First-principles data

compound & symmetry & system & method & result & experimental value \\
\hline
willemite-II Si3N4 & I-43d & (110)-plane biaxial strain: -4.5%, cell clamped out of plane & GFN1-xTB (tight binding) & mean electron mass 0.68 m_e & Si3N4 (amorphous): electron mass 0.5 m_e (film, approximate value) \\
hexagonal NbMo2TaS8 & P-6m2 & - & LDA & volume 17.7 Å³/atom & - \\
WMoTe4 & P-6m2 & - & r2SCAN+rVV10 & theoretical band gap 0.84 eV & - \\
trigonal Sc2InN3 & P-3m1 & - & PET-OMAD-S (machine-learned potential) & volume 11.6 Å³/atom & - \\